Calculated properties

ωB97M-V/C-PCM//B3LYP-D4 gives the aqueous cleavage of the Si-Cl bond of Si(SiH3)3-Cl (a cluster model of silicon after a halogen's etch) by water (helped by HF) (3 further explicit waters, etchant at 1 mol/L, associative path) (remark: this method missed its lab check; the vibrations don't confirm a saddle) an overall free-energy barrier ΔG‡ (25 °C, largest climb from the reactants or any earlier minimum) of 40.1 kJ/mol and a base-10 logarithm of the per-bond Eyring rate in s⁻¹ at 25 °C and an etchant concentration of 1 mol L⁻¹ of 5.8.
ωB97M-V/SMD//B3LYP-D4 gives OH⁻-mediated Si–Ge bond scission in the SiGe model cluster SiH2F-GeH3 in water (microsolvated by 3 extra waters, 1 mol/L etchant, associative route) (remark: this method missed its lab check; rough, as its top isn't a saddle; ωB97M-V's barriers for Ge and SiGe are far above those from measured etch rates) an overall free-energy barrier ΔG‡ (25 °C, largest climb from the reactants or any earlier minimum) of 34.7 kJ/mol and a base-10 logarithm of the per-bond Eyring rate in s⁻¹ at 25 °C and an etchant concentration of 1 mol L⁻¹ of 6.7.
PBE0-D3(BJ)/SMD//B3LYP-D4 gives the aqueous cleavage of the Si-N bond of Si(OH)3-NHSiH3 (a cluster model of silicon nitride) by NH2OH (by its O) (microsolvated by 3 extra waters, 1 mol/L etchant, associative route) (remark: this method missed its lab check; ωB97M-V's Si-N barriers are far below those from measured etch rates) an overall free-energy barrier ΔG‡ (25 °C, largest climb from the reactants or any earlier minimum) of 76.3 kJ/mol and a base-10 logarithm of the per-bond Eyring rate in s⁻¹ at 25 °C and an etchant concentration of 1 mol L⁻¹ of -0.6.
ωB97M-V/C-PCM//B3LYP-D4 gives the wet-etch step in which HF and H3O⁺ in water jointly break the B-O bond of the B2O3 cluster model B(OH)2-OB(OH)2 (with 3 extra water molecules treated explicitly, 1 mol L⁻¹ preassembled etchant, via an associative pathway) (remark: this method missed its lab check) an overall free-energy barrier ΔG‡ (25 °C, largest climb from the reactants or any earlier minimum) of 54.9 kJ/mol and a decadic logarithm of the Eyring–Polanyi rate per bond in s⁻¹ at 25 °C with the pre-formed etchant complex at 1 mol dm⁻³ of 3.2.
r2SCAN-D4/SMD//B3LYP-D4 predicts that Si(OH)2F-F + H3O⁺(aq) (acid hydrolysis, Si–F cleavage) (microsolvated by 3 extra waters, 1 mol/L etchant, associative route) (remark: this method missed its lab check; probably too high, as the hydronium must stay beside the bond) has an overall free-energy barrier ΔG‡ (25 °C, largest climb from the reactants or any earlier minimum) of 80.3 kJ/mol and a base-10 logarithm of the per-bond Eyring rate in s⁻¹ at 25 °C and an etchant concentration of 1 mol L⁻¹ of -1.3.
ωB97M-V/C-PCM//B3LYP-D4 predicts that OH⁻-mediated Si–N bond scission in the SiCN model cluster Si(NH2)3-N(CH3)SiH3 in water (microsolvated by 3 extra waters, 1 mol/L etchant, associative route) (remark: this method missed its lab check; ωB97M-V's Si-N barriers are far below those from measured etch rates) has an overall free-energy barrier ΔG‡ (25 °C, largest climb from the reactants or any earlier minimum) of 88.1 kJ/mol and a base-10 logarithm of the per-bond Eyring rate in s⁻¹ at 25 °C and an etchant concentration of 1 mol L⁻¹ of -2.6.
DLPNO-CCSD(T)/CBS//B3LYP-D4 plus ωB97M-V/SMD solvation gives the aqueous cleavage of the Ge-O bond of Ge(OH)3-OSiH3 (a cluster model of SiGe's oxide) by HF2⁻ (3 further explicit waters, etchant at 1 mol/L, an alternative to the lowest path found, associative path) (remark: this method missed its lab check; the vibrations don't confirm a saddle) an overall free-energy barrier ΔG‡ (25 °C, largest climb from the reactants or any earlier minimum) of 44.4 kJ/mol.
LC-ωPBE-D3(BJ)/SMD//B3LYP-D4 predicts that the aqueous cleavage of the Si-N bond of Si(SiH3)(NH2)2-NHSiH3 (a cluster model of silicon-rich nitride) by H3PO4 (3 additional explicit water molecules, 1 M etchant, associative pathway, not the lowest path found) (remark: this method missed its lab check; rough, as a constrained structure stands in for a saddle; ωB97M-V's Si-N barriers are far below those from measured etch rates) has an overall free-energy barrier ΔG‡ (25 °C, largest climb from the reactants or any earlier minimum) of 65.5 kJ/mol.
r2SCAN-D4/SMD//B3LYP-D4 predicts that Si–O bond cleavage in Si(OSiH3)2(OH)-OSiH3 (a cluster model of SiO2) by aqueous F⁻ in the presence of NH4⁺ (with 3 extra water molecules treated explicitly, 1 mol L⁻¹ preassembled etchant, via an associative pathway) (remark: this method missed its lab check) has an overall free-energy barrier ΔG‡ (25 °C, largest climb from the reactants or any earlier minimum) of 63.7 kJ/mol and a decadic logarithm of the Eyring–Polanyi rate per bond in s⁻¹ at 25 °C with the pre-formed etchant complex at 1 mol dm⁻³ of 1.6.
r2SCAN-D4/SMD//B3LYP-D4 predicts that the aqueous cleavage of the Ga-O bond of Ga(OH)2(H2O)-OSn(OH)3 (a cluster model of an oxide of In, Ga, Zn or Sn, such as IGZO or ITO) by OH⁻ (3 additional explicit water molecules, 1 M etchant, hydrolysis) (remark: this method missed its lab check; the metal has fewer neighbors than in many solids, so may react far more easily than its film; the metal may hold too few waters; ωB97M-V's barriers on metals are below measured ones; forms with a further bridge, which can be much lower, were left out) has an overall free-energy barrier ΔG‡ (25 °C, largest climb from the reactants or any earlier minimum) of 19.9 kJ/mol and a base-10 logarithm of the per-bond Eyring rate in s⁻¹ at 25 °C and an etchant concentration of 1 mol L⁻¹ of 9.3.
ωB97M-V/C-PCM//B3LYP-D4 predicts that the aqueous cleavage of the Si-N bond of Si(NH2)F2-N(SiH3)2 (a cluster model of silicon nitride) by OH⁻ (3 further explicit waters, etchant at 1 mol/L, associative path) (remark: this method missed its lab check; ωB97M-V's Si-N barriers are far below those from measured etch rates) has an overall free-energy barrier ΔG‡ (25 °C, largest climb from the reactants or any earlier minimum) of 67.4 kJ/mol and a base-10 logarithm of the per-bond Eyring rate in s⁻¹ at 25 °C and an etchant concentration of 1 mol L⁻¹ of 1.0.
PBE0-D3(BJ)/SMD//B3LYP-D4 predicts that the aqueous cleavage of the Ta-O bond of TaO(OH)2-OTaO(OH)2 (a cluster model of Ta2O5) by HF2⁻ with NH4⁺ (3 further explicit waters, etchant at 1 mol/L, its parts already together, a path on which the metal first binds the new group) (remark: this method missed its lab check; rough, as its top isn't a saddle; the metal has fewer neighbors than in many solids, so may react far more easily than its film; the metal may hold too few waters; ωB97M-V's barriers on metals are below measured ones; forms with a further bridge, which can be much lower, were left out) has an overall free-energy barrier ΔG‡ (25 °C, largest climb from the reactants or any earlier minimum) of 60.6 kJ/mol and a decadic logarithm of the Eyring–Polanyi rate per bond in s⁻¹ at 25 °C with the pre-formed etchant complex at 1 mol dm⁻³ of 2.2.